At the DFT-r2SCAN level, an O atom (bonded to 2 Ga; 3.21 Å from the defect) at an O vacancy (charge +2; the missing O was bonded to 1 In and 2 Ga; nearest metals In at 2.1 Å, Ga at 2.2 Å, Ga at 2.4 Å, Ga at 3.0 Å and Ga at 3.7 Å) in amorphous indium gallium oxide with an atomic In:Ga ratio of 1:2 (remark: not checked against measurements; a learned potential made the glass; includes a lasting rearrangement of the glass; without the cell's charged background, about 0.2 eV higher per unit of positive charge; with the core hole its sign may differ) shows an initial-state O 1s binding-energy shift (relative to its element's mean in the defect-free film) of -0.68 eV and an initial-state O 1s binding-energy shift (relative to the same atom without the defect) of 0.14 eV.
At the DFT-r2SCAN level, an O atom (bonded to 2 Ga and 1 Zn; 2.99 Å from the defect) at an O vacancy (charge +2; the missing O was bonded to 1 Ga and 2 Zn; nearest metals Zn at 2.3 Å, Zn at 2.4 Å, Zn at 2.9 Å, Ga at 3.0 Å and Ga at 3.1 Å) in amorphous mixed oxide of indium, gallium and zinc in the atomic proportions 1:3:6 (remark: not checked against measurements; a learned potential made the glass; includes a lasting rearrangement of the glass; without the cell's charged background, about 0.2 eV higher per unit of positive charge; with the core hole its sign may differ) shows an initial-state O 1s binding-energy shift (relative to its element's mean in the defect-free film) of 0.16 eV and an initial-state O 1s binding-energy shift (relative to the same atom without the defect) of 0.06 eV.
According to DFT-r2SCAN, an O atom (bonded to 3 In and 1 Zn; 3.84 Å from the defect) at an O vacancy with one H 3.6 Å away (charge -1; as H on metal; the missing O was bonded to 3 In and 1 Ga; the metals nearest to the vacant site are Zn at 1.5 Å, Ga at 1.6 Å, In at 2.5 Å, Zn at 2.8 Å and Zn at 3.5 Å) in amorphous mixed oxide of indium, gallium and zinc in the atomic proportions 3:1:2 (remark: not checked against measurements; a learned potential made the glass; it may ionize in a larger cell; metals trap two of the electrons, and in HSE06 such forms are almost never as stable as charge +1; without the cell's charged background, about 0.2 eV higher per unit of positive charge; with the core hole its sign may differ) has an initial-state O 1s binding-energy shift (relative to its element's mean in the defect-free film) of -0.41 eV and an initial-state O 1s binding-energy shift (relative to the same atom without the defect) of -0.12 eV.
According to DFT-r2SCAN, an O atom (bonded to 1 In and 2 Ga; 2.60 Å from the defect) at an O vacancy (charge 0; the missing O was bonded to 3 In and 1 Ga; nearest metals Ga at 1.6 Å, In at 2.1 Å, In at 2.6 Å, In at 2.6 Å and Ga at 3.6 Å) in amorphous indium gallium oxide with an atomic In:Ga ratio of 1:1 (remark: not checked against measurements; a learned potential made the glass; with the core hole its sign may differ) has an initial-state O 1s binding-energy shift (relative to its element's mean in the defect-free film) of 0.68 eV and an initial-state O 1s binding-energy shift (relative to the same atom without the defect) of 0.24 eV.
According to DFT-r2SCAN, an O atom (bonded to 1 In, 2 Ga and 1 Zn; 2.47 Å from the defect) at an O vacancy with one H 2.6 Å away (charge -1; as H on metal; the missing O was bonded to 1 In, 1 Ga and 1 Zn; the metals nearest to the vacant site are In at 1.5 Å, Ga at 1.6 Å, Ga at 2.6 Å, Ga at 3.5 Å and Ga at 3.6 Å) in amorphous InGaZnO$_{4}$ (a-InGaZnO$_{4}$) (remark: not checked against measurements; a learned potential made the glass; the structure isn't a minimum in HSE06; metals trap two of the electrons, and in HSE06 such forms are almost never as stable as charge +1; without the cell's charged background, about 0.2 eV higher per unit of positive charge; with the core hole its sign may differ) has an initial-state O 1s binding-energy shift (relative to its element's mean in the defect-free film) of -0.17 eV and an initial-state O 1s binding-energy shift (relative to the same atom without the defect) of 0.04 eV.
According to DFT-r2SCAN, an O atom (bonded to 3 In and 1 Ga; 2.68 Å from the defect) at an O vacancy (charge 0; the missing O was bonded to 3 In and 1 Ga; nearest metals Ga at 1.6 Å, In at 1.8 Å, In at 2.6 Å, In at 2.7 Å and Ga at 3.2 Å) in amorphous mixed oxide of indium, gallium and zinc in the atomic proportions 1:4:1 (remark: not checked against measurements; a learned potential made the glass; with the core hole its sign may differ) has an initial-state O 1s binding-energy shift (relative to its element's mean in the defect-free film) of 1.00 eV and an initial-state O 1s binding-energy shift (relative to the same atom without the defect) of 0.25 eV.
At the DFT-r2SCAN level, an O atom (bonded to 1 Ga and 2 Zn; 3.16 Å from the defect) at interstitial H (charge -1; as H on metal; nearest metals Zn at 1.6 Å, Zn at 1.8 Å, Ga at 2.9 Å, Zn at 3.2 Å and Zn at 3.3 Å) in amorphous gallium zinc oxide with an atomic Ga:Zn ratio of 1:1 (remark: not checked against measurements; a learned potential made the glass; usually not the lowest form at this charge; without the cell's charged background, about 0.2 eV higher per unit of positive charge; with the core hole its sign may differ) shows an initial-state O 1s binding-energy shift (relative to its element's mean in the defect-free film) of -0.49 eV and an initial-state O 1s binding-energy shift (relative to the same atom without the defect) of -0.19 eV.
At the DFT-r2SCAN level, an O atom (bonded to 1 In and 2 Ga; 2.68 Å from the defect) at an O vacancy holding two H (charge 0; as two H on metals; the missing O was bonded to 2 In and 2 Ga; nearest metals Ga at 1.6 Å, Ga at 1.9 Å, In at 2.9 Å, In at 3.4 Å and In at 3.5 Å) in amorphous mixed oxide of indium, gallium and zinc in the atomic proportions 3:2:1 (remark: not checked against measurements; a learned potential made the glass; includes a lasting rearrangement of the glass; with the core hole its sign may differ) shows an initial-state O 1s binding-energy shift (relative to its element's mean in the defect-free film) of 0.38 eV and an initial-state O 1s binding-energy shift (relative to the same atom without the defect) of 0.12 eV.
At the DFT-r2SCAN level, an O atom (bonded to 3 Ga; 2.70 Å from the defect) at an O vacancy holding one H (charge +1; as H on metal; the missing O was bonded to 2 Ga and 1 Zn; nearest metals Ga at 1.8 Å, Zn at 2.1 Å, Ga at 2.7 Å, Ga at 3.6 Å and Ga at 3.6 Å) in amorphous gallium zinc oxide with an atomic Ga:Zn ratio of 2:1 (remark: not checked against measurements; a learned potential made the glass; without the cell's charged background, about 0.2 eV higher per unit of positive charge; with the core hole its sign may differ) shows an initial-state O 1s binding-energy shift (relative to its element's mean in the defect-free film) of 1.10 eV and an initial-state O 1s binding-energy shift (relative to the same atom without the defect) of 0.46 eV.
At the DFT-r2SCAN level, an O atom (bonded to 3 In; to 4 In without the defect; 1.76 Å from the defect) at an O vacancy (charge +2; the missing O was bonded to 3 In; nearest metals In at 1.9 Å, In at 2.1 Å, In at 3.0 Å, In at 3.6 Å and In at 3.7 Å) in amorphous indium zinc oxide with an atomic In:Zn ratio of 5:1 (remark: not checked against measurements; a learned potential made the glass; includes a lasting rearrangement of the glass; without the cell's charged background, about 0.2 eV higher per unit of positive charge; with the core hole its sign may differ) shows an initial-state O 1s binding-energy shift (relative to its element's mean in the defect-free film) of -0.20 eV and an initial-state O 1s binding-energy shift (relative to the same atom without the defect) of -0.44 eV.
At the DFT-r2SCAN level, an O atom (bonded to 2 In and 1 Ga; 3.53 Å from the defect) at an O vacancy holding one H (charge -1; as H on metal; the missing O was bonded to 2 In and 2 Ga; nearest metals In at 1.6 Å, In at 2.1 Å, Ga at 2.2 Å, Ga at 2.3 Å and Zn at 3.4 Å) in amorphous mixed oxide of indium, gallium and zinc in the atomic proportions 2:3:1 (remark: not checked against measurements; a learned potential made the glass; metals trap two of the electrons, and in HSE06 such forms are almost never as stable as charge +1; without the cell's charged background, about 0.2 eV higher per unit of positive charge; with the core hole its sign may differ) shows an initial-state O 1s binding-energy shift (relative to its element's mean in the defect-free film) of -0.15 eV and an initial-state O 1s binding-energy shift (relative to the same atom without the defect) of -0.15 eV.
According to DFT-r2SCAN, an O atom (bonded to 1 In and 3 Zn; 3.00 Å from the defect) at an O vacancy (charge 0; the missing O was bonded to 4 Zn; nearest metals Zn at 1.5 Å, Zn at 1.6 Å, Zn at 1.7 Å, Zn at 2.9 Å and Zn at 3.2 Å) in amorphous In-Ga-Zn oxide (In:Ga:Zn = 5:1:6) (remark: not checked against measurements; a learned potential made the glass; with the core hole its sign may differ) has an initial-state O 1s binding-energy shift (relative to its element's mean in the defect-free film) of 0.03 eV and an initial-state O 1s binding-energy shift (relative to the same atom without the defect) of 0.17 eV.